Simulation summary

crystal; symmetry; case; theory; result
Cd₂Cu₄Ga₅Na; P4/mbm; (101) surface; r2SCAN; surface energy 0.72 J/m2
Be₃CdSe₈Zn₄; P1; -; r2SCAN; volume 21.2 Å³/atom